DFT results

Nb₁₄IrGa [Cmmm, No. 65] | DFT-r2SCAN | average volume per atom: 18 Å³/atom